First-principles data

Within PBE+D3(BJ), an Al_V center in trigonal VTiS4 (space group P-3m1) ((0001)-oriented, in-plane biaxial strain of -2.4%, 1 of 4 sites doped) is found to have a ΔE_sub of 0.96 eV. Hg substituting for Ga in GaAl (space group R-3m) (1 in 25) was studied in SevenNet-l3i5 (machine-learned potential) (remark: doubtful: it relaxed to a cell whose proportions differ from the given one's by over 8%), where its ΔE_sub equals 0.31 eV. Within AM05, an Al_Ge center in monoclinic GeSi5 (space group P2/m) (1 out of 4) (remark: doubtful: it includes the strain energy of another functional's geometry) is found to have a ΔE_sub of 0.96 eV. Within PBEsol, Al substituting for Fe in Fe2CoNi5 (space group Pmmm) (1 in 8) is found to have a ΔE_sub of -1.29 eV. Within SevenNet-l3i5 (machine-learned potential), an Al_Ge center in hexagonal GaCaGe (space group P63/mmc) (1 out of 12) is found to have a ΔE_sub of 0.48 eV. Within SevenNet-l3i5 (machine-learned potential), Ir substituting for Ru in Co3Ru (space group P63/mmc) (1 in 6) is found to have a ΔE_sub of -0.14 eV. An As_Se center in rhombohedral GeSb2Se2Te2 (space group R-3m) (1 out of 8) was studied in PET-OMat-S (machine-learned potential), where its ΔE_sub equals 0.60 eV. Within PET-OMat-S (machine-learned potential), a Ge_P center (site 2 of 2) in hexagonal Lu4P2S3 (space group P-6m2) (1 out of 6) is found to have a ΔE_sub of 1.13 eV. A Bi_Ge center (site 1 of 4) in triclinic ordered Sn0.125Si0.375Ge0.5 (space group P1) (1 out of 16) was studied in PET-OMAD-S (machine-learned potential), where its ΔE_sub equals 1.10 eV. A P_Ge center in cubic ordered Ge0.125Sn0.875 (space group P-43m) (1 out of 4) was studied in r2SCAN (remark: doubtful: it includes the strain energy of another functional's geometry), where its ΔE_sub equals 0.34 eV. A Ti_Ta center (site 2 of 2) in monoclinic ordered Ta0.5Nb0.5As0.25P0.75 (space group C2) (1 out of 8) was studied in LDA, where its ΔE_sub equals -0.27 eV. An Al_Si center (next to 4 Si) in trigonal ordered Si0.5Sn0.5 (space group P3m1) (1 out of 12) was studied in PBEsol, where its ΔE_sub equals -0.29 eV. P substituting for N (next to 3 Hf and 3 Zr) in HfZr2CN2 (space group P3m1) (1 in 8) was studied in AM05 (remark: doubtful: it includes the strain energy of another functional's geometry), where its ΔE_sub equals 3.24 eV. Within PBE, a Pt_Cu center (site 2 of 2) in tetragonal InTlCu2Se4 (space group I-4) (1 out of 8) is found to have a ΔE_sub of 0.97 eV. Hg substituting for Al in MgInAlO4 (space group R3m) (1 in 4) was studied in r2SCAN (remark: doubtful), where its ΔE_sub equals 8.76 eV. Within PBE, an O_C center (next to 2 Hf and 4 Ta) in cubic Ta3HfC4 (space group Pm-3m) (1 out of 16) (remark: doubtful) is found to have a ΔE_sub of -2.73 eV. A vanadium atom occupying a Ti lattice site in trigonal titanium aluminide (space group P-3m1) (1 out of 18) was studied in PET-OMat-S (machine-learned potential), where its ΔE_sub equals 0.46 eV. An Al_Hg center (site 1 of 3) in triclinic Hg3Cd3Se2Te4 (space group P1) (1 out of 6) was studied in r2SCAN, where its ΔE_sub equals -0.21 eV. Within PBEsol, a Te_Se center in glaserite-type K1.5Na0.5SeO4 (1 out of 6) is found to have a ΔE_sub of 0.42 eV. A Zn_Al center (next to 9 Al and 3 Mo) in triclinic Al5Mo (space group P-1) (1 out of 30) was studied in LDA (remark: doubtful: it includes the strain energy of another functional's geometry), where its ΔE_sub equals 0.16 eV. A Bi_V center in orthorhombic VHfO4 (space group Pmn21) (1 out of 4) was studied in r²SCAN+rVV10 (remark: doubtful: it includes the strain energy of another functional's geometry), where its ΔE_sub equals 4.23 eV. A Sb_Te center (site 3 of 3) in trigonal ordered TiS0.5Se0.75Te0.75 (space group P3m1) (1 out of 9) was studied in r2SCAN (remark: doubtful: it includes the strain energy of another functional's geometry), where its ΔE_sub equals 1.38 eV. Within PBEsol, a Bi_Pb center in cubic PbLi3 (space group Fm-3m) (1 out of 8) (remark: doubtful) is found to have a ΔE_sub of -0.75 eV. Nb substituting for Zr in ZrTiN2 (space group P3m1) (1 in 9) was studied in PBE (remark: doubtful: it includes the strain energy of another functional's geometry), where its ΔE_sub equals 1.03 eV. N substituting for As (site 1 of 5) in In4GaAs5 (space group Cm) (1 in 15) was studied in PBEsol, where its ΔE_sub equals 1.01 eV. A Ge_Ga center in rhombohedral ordered Sc0.75Ga0.25N (space group R-3m) (1 out of 4) was studied in MACE-MPA-0 (machine-learned potential), where its ΔE_sub equals 1.06 eV. Co substituting for Ga in InGaN2 (space group P-4m2) (under -2% of biaxial strain in the (001) plane, 1 in 8) was studied in PBE (remark: doubtful), where its ΔE_sub equals 2.72 eV. Within PBE, a Si_N center (next to 4 Al and 2 Sc) in monoclinic ordered Sc0.6Al0.4N (space group C2/m) (1 out of 15) (remark: doubtful: it includes the strain energy of another functional's geometry) is found to have a ΔE_sub of 7.40 eV. A Tl_Pb center in cubic Nb2PbSrO6 (space group Fm-3m) (1 out of 4) was studied in PET-OMat-S (machine-learned potential), where its ΔE_sub equals -0.88 eV. Within PBEsol, a Pb_Al center (site 1 of 3) in monoclinic Al4Cu3LiO8 (space group C2) (1 out of 8) (remark: doubtful) is found to have a ΔE_sub of 5.27 eV. Within RPBE+D3, a Ge_Al center in wurtzite aluminium phosphide (1 out of 18) (remark: doubtful: it includes the strain energy of another functional's geometry) is found to have a ΔE_sub of 1.83 eV. A Ti_Al center (6-fold site) in monoclinic Al3YN4 (space group C2/m) (1 out of 12) was studied in PBE, where its ΔE_sub equals -0.37 eV.